[r2SCAN] La2Ir4GeSb3 (P-4m2, #115): plasma energy ħω_p = 3.53 eV, Fermi-surface rms average of vF = 4.23 ×10⁵ m/s, figure of merit ρ0λ = 18.4 ×10⁻¹⁶ Ω m², minimum plasma frequency = 2.27 eV, maximum plasma energy ħω_p = 4.02 eV, resistivity × MFP along the best axis = 14.5 ×10⁻¹⁶ Ω m²
[r2SCAN] Sc4PdAg2Ga (R-3m, #166): plasma energy ħω_p = 4.44 eV, Fermi-surface rms average of vF = 4.47 ×10⁵ m/s, figure of merit ρ0λ = 11.6 ×10⁻¹⁶ Ω m², minimum plasma frequency = 4.10 eV, maximum plasma energy ħω_p = 4.60 eV, resistivity × MFP along the best axis = 10.9 ×10⁻¹⁶ Ω m²
[r2SCAN] Pd3GeSe (Pmc21): plasma energy ħω_p = 2.69 eV, Fermi-surface rms average of vF = 3.21 ×10⁵ m/s, figure of merit ρ0λ = 23.2 ×10⁻¹⁶ Ω m², minimum plasma frequency = 2.11 eV, maximum plasma energy ħω_p = 3.28 eV, resistivity × MFP along the best axis = 15.9 ×10⁻¹⁶ Ω m²
[r2SCAN] Ce3Pt3InSn2 (Amm2, #38): plasma energy ħω_p = 1.67 eV, Fermi-surface rms average of vF = 1.85 ×10⁵ m/s, figure of merit ρ0λ = 41.8 ×10⁻¹⁶ Ω m², minimum plasma frequency = 1.11 eV, maximum plasma energy ħω_p = 2.29 eV, resistivity × MFP along the best axis = 24.2 ×10⁻¹⁶ Ω m²
[r2SCAN] LaMg2Ni (Cmcm): plasma energy ħω_p = 3.15 eV, Fermi-surface rms average of vF = 3.64 ×10⁵ m/s, figure of merit ρ0λ = 20.0 ×10⁻¹⁶ Ω m², minimum plasma frequency = 2.22 eV, maximum plasma energy ħω_p = 4.01 eV, resistivity × MFP along the best axis = 13.2 ×10⁻¹⁶ Ω m²
[r2SCAN] Sc3Ir5Si2 (P4/mbm, #127): plasma energy ħω_p = 4.41 eV, Fermi-surface rms average of vF = 6.88 ×10⁵ m/s, figure of merit ρ0λ = 18.2 ×10⁻¹⁶ Ω m², minimum plasma frequency = 1.34 eV, maximum plasma energy ħω_p = 7.40 eV, resistivity × MFP along the best axis = 6.75 ×10⁻¹⁶ Ω m²
[r2SCAN] Nb4C2SbP (P-6m2, #187): plasma energy ħω_p = 4.59 eV, Fermi-surface rms average of vF = 5.06 ×10⁵ m/s, figure of merit ρ0λ = 12.9 ×10⁻¹⁶ Ω m², minimum plasma frequency = 4.56 eV, maximum plasma energy ħω_p = 4.61 eV, resistivity × MFP along the best axis = 12.7 ×10⁻¹⁶ Ω m²
[r2SCAN] Sc12MgNi6 (Im-3, #204): plasma energy ħω_p = 1.53 eV, Fermi-surface rms average of vF = 1.20 ×10⁵ m/s, figure of merit ρ0λ = 27.8 ×10⁻¹⁶ Ω m², transport spin polarization = -29 %
[r2SCAN] IrCu4Zn5 (P4/mmm): plasma energy ħω_p = 6.60 eV, Fermi-surface rms average of vF = 9.22 ×10⁵ m/s, figure of merit ρ0λ = 11.1 ×10⁻¹⁶ Ω m², minimum plasma frequency = 5.09 eV, maximum plasma energy ħω_p = 7.24 eV, resistivity × MFP along the best axis = 9.29 ×10⁻¹⁶ Ω m²
[r2SCAN] YAl (Pbcm, #57): plasma energy ħω_p = 2.11 eV, Fermi-surface rms average of vF = 2.64 ×10⁵ m/s, figure of merit ρ0λ = 32.2 ×10⁻¹⁶ Ω m², minimum plasma frequency = 1.50 eV, maximum plasma energy ħω_p = 2.71 eV, resistivity × MFP along the best axis = 20.6 ×10⁻¹⁶ Ω m²
[r2SCAN] Y4CoSe2S (P2/m, #10): plasma energy ħω_p = 1.90 eV, Fermi-surface rms average of vF = 3.94 ×10⁵ m/s, figure of merit ρ0λ = 55.7 ×10⁻¹⁶ Ω m², minimum plasma frequency = 0.39 eV, maximum plasma energy ħω_p = 2.81 eV, resistivity × MFP along the best axis = 25.5 ×10⁻¹⁶ Ω m²
[r2SCAN] La3Pt2Si4 (C2/m, #12): plasma energy ħω_p = 2.70 eV, Fermi-surface rms average of vF = 3.77 ×10⁵ m/s, figure of merit ρ0λ = 27.5 ×10⁻¹⁶ Ω m², minimum plasma frequency = 2.04 eV, maximum plasma energy ħω_p = 3.16 eV, resistivity × MFP along the best axis = 21.3 ×10⁻¹⁶ Ω m²
[r2SCAN] Nb6InSn (Pm-3, #200): plasma energy ħω_p = 3.65 eV, Fermi-surface rms average of vF = 2.48 ×10⁵ m/s, figure of merit ρ0λ = 10.1 ×10⁻¹⁶ Ω m², transport spin polarization = -11 %
[r2SCAN] MgZr6Bi2 (P-62m, #189): plasma energy ħω_p = 2.41 eV, Fermi-surface rms average of vF = 2.91 ×10⁵ m/s, figure of merit ρ0λ = 25.7 ×10⁻¹⁶ Ω m², minimum plasma frequency = 1.81 eV, maximum plasma energy ħω_p = 3.29 eV, resistivity × MFP along the best axis = 14.0 ×10⁻¹⁶ Ω m²
[r2SCAN] La2SnSi2 (Cmmm, #65): plasma energy ħω_p = 3.85 eV, Fermi-surface rms average of vF = 5.15 ×10⁵ m/s, figure of merit ρ0λ = 18.4 ×10⁻¹⁶ Ω m², minimum plasma frequency = 3.37 eV, maximum plasma energy ħω_p = 4.52 eV, resistivity × MFP along the best axis = 13.9 ×10⁻¹⁶ Ω m²
[r2SCAN] La6Co3Ga (P2_1/m, #11): plasma energy ħω_p = 1.67 eV, Fermi-surface rms average of vF = 1.95 ×10⁵ m/s, figure of merit ρ0λ = 38.7 ×10⁻¹⁶ Ω m², minimum plasma frequency = 1.31 eV, maximum plasma energy ħω_p = 2.01 eV, resistivity × MFP along the best axis = 31.6 ×10⁻¹⁶ Ω m²
[r2SCAN] K2BaYF8 (I-4m2, #119): plasma energy ħω_p = 0.30 eV, Fermi-surface rms average of vF = 0.35 ×10⁵ m/s, figure of merit ρ0λ = 204 ×10⁻¹⁶ Ω m², minimum plasma frequency = 0.29 eV, maximum plasma energy ħω_p = 0.33 eV, resistivity × MFP along the best axis = 196 ×10⁻¹⁶ Ω m²
[r2SCAN+rVV10] ZnIn2Bi (R3m, #160): plasma energy ħω_p = 6.36 eV, Fermi-surface rms average of vF = 10.6 ×10⁵ m/s, figure of merit ρ0λ = 13.7 ×10⁻¹⁶ Ω m², minimum plasma frequency = 6.20 eV, maximum plasma energy ħω_p = 6.68 eV, resistivity × MFP along the best axis = 11.1 ×10⁻¹⁶ Ω m²
[r2SCAN+rVV10] Y2ScIn3Te6 (C2/m, #12): plasma energy ħω_p = 0.56 eV, Fermi-surface rms average of vF = 2.90 ×10⁵ m/s, figure of merit ρ0λ = 626 ×10⁻¹⁶ Ω m², minimum plasma frequency = 0.53 eV, maximum plasma energy ħω_p = 0.58 eV, resistivity × MFP along the best axis = 501 ×10⁻¹⁶ Ω m²
[r2SCAN] BaMg4Ag2 (R-3m, #166): plasma energy ħω_p = 4.89 eV, Fermi-surface rms average of vF = 6.83 ×10⁵ m/s, figure of merit ρ0λ = 15.8 ×10⁻¹⁶ Ω m², minimum plasma frequency = 2.71 eV, maximum plasma energy ħω_p = 5.68 eV, resistivity × MFP along the best axis = 12.0 ×10⁻¹⁶ Ω m²
[r2SCAN] Y2ScAuO (P4/mmm, #123): plasma energy ħω_p = 2.84 eV, Fermi-surface rms average of vF = 2.68 ×10⁵ m/s, figure of merit ρ0λ = 18.7 ×10⁻¹⁶ Ω m², minimum plasma frequency = 2.74 eV, maximum plasma energy ħω_p = 3.03 eV, resistivity × MFP along the best axis = 14.8 ×10⁻¹⁶ Ω m²
[r2SCAN+U] MnPtAsO6 (C2/c): plasma energy ħω_p = 0.47 eV, Fermi-surface rms average of vF = 1.52 ×10⁵ m/s, figure of merit ρ0λ = 388 ×10⁻¹⁶ Ω m², minimum plasma frequency = 0.30 eV, maximum plasma energy ħω_p = 0.57 eV, resistivity × MFP along the best axis = 298 ×10⁻¹⁶ Ω m²
[r2SCAN+rVV10] Pd3AuTe8 (C2/m, #12): plasma energy ħω_p = 5.05 eV, Fermi-surface rms average of vF = 6.65 ×10⁵ m/s, figure of merit ρ0λ = 14.1 ×10⁻¹⁶ Ω m², minimum plasma frequency = 4.84 eV, maximum plasma energy ħω_p = 5.17 eV, resistivity × MFP along the best axis = 13.5 ×10⁻¹⁶ Ω m²
[r2SCAN] VFe2Ru (F-43m, #216): plasma energy ħω_p = 3.03 eV, Fermi-surface rms average of vF = 3.46 ×10⁵ m/s, figure of merit ρ0λ = 20.8 ×10⁻¹⁶ Ω m², transport spin polarization = -23 %